The B<sub>C</sub> defect in Sc<sub>5</sub>C [R-3m] (substitution level 1/4) was studied in r2SCAN+D3(BJ)-ATM, where its density of states within about 0.4 eV of the Fermi level equals 1.286 states/eV per atom.
Within HSE06+D3, a freestanding sheet of Sn<sub>2</sub>WMo<sub>2</sub>S<sub>10</sub> [Cm] (2L) is found to have an electron affinity of 5.25 eV.
Within PBEsol+DMFT, MnSeO<sub>4</sub> [Pnma] (remark: not the ground state) is found to have a largest lasting moment of a d shell in the paramagnet of 4.855 μB and a largest instantaneous moment of a d shell of 4.869 μB.
Within r2SCAN, a (10-10)-oriented surface of Y<sub>6</sub>MnSn<sub>2</sub> [P-62m] (7.0 Å slab) is found to have a density of states within about 0.2 eV of the Fermi level of 0.604 states/eV per atom, a spin polarisation near the Fermi level of -63.86 % and a largest spin moment on one atom of 4.064 μB.